At the r2SCAN+rVV10 level, the monoclinic Ag2SiS3 (001)/cubic RuTe2 (100) interface shows a W_sep of 0.75 J/m², a shortest distance across the interface of 2.82 Å and an interfacial dipole energy of 0.18 eV.
At the r2SCAN+rVV10 level, R-3c AlF3(01-12) on Fm-3m Ni(100) (remark: this method missed its lab check) shows a film electronic permittivity (out-of-plane) of 1.98.
According to r2SCAN+rVV10, P6/mmm NbB2(0001) on Amm2 BaTiO3(010) has a shortest distance across the interface of 1.97 Å and an interfacial dipole energy of 1.01 eV.
At the r2SCAN+rVV10 level, the hexagonal TiSe (10-10)/cubic CoSi (100) interface shows a W_sep of 1.66 J/m², a shortest distance across the interface of 2.25 Å and a contact potential difference (CPD) of -0.63 eV.